Crystal & Symmetry & Method & Result \\
\hline
BaNiCuAs2 & I-4m2 & r2SCAN meta-GGA & ħω_p (intraband, unscreened) 4.21 eV; smallest principal value of unscreened ħω_p 2.76 eV; first (lowest) plasmon energy 13.08 eV; fraction of incident sunlight absorbed by an opaque specimen 49 %; T$_{vis}$ of a 10 nm film 56 %; hyperbolic bandwidth 0.00 eV \\
HfPdPt$_2$ & P4/mmm, #123 & r2SCAN meta-GGA & real part of the relative permittivity at 633 nm 31; imaginary dielectric function ε$_2$(633 nm) 39 \\